DFT (r2SCAN) run on amorphous InGaZnO4, O atom (bonded to 2 In, 1 Ga and 1 Zn; 3.83 Å from the defect) at interstitial H (charge -1; as a hydroxyl; nearest metals Zn at 2.3 Å, Ga at 2.3 Å, Ga at 2.5 Å, Ga at 2.6 Å and Zn at 2.9 Å) (remark: not checked against measurements; a learned potential made the glass; it may ionize in a larger cell; metals trap two of the electrons, and in HSE06 such forms are almost never as stable as charge +1; without the cell's charged background, about 0.2 eV higher per unit of positive charge; with the core hole its sign may differ) finished: initial-state O 1s binding-energy shift (relative to its element's mean in the defect-free film) = -0.26 eV, initial-state O 1s binding-energy shift (relative to the same atom without the defect) = 0.05 eV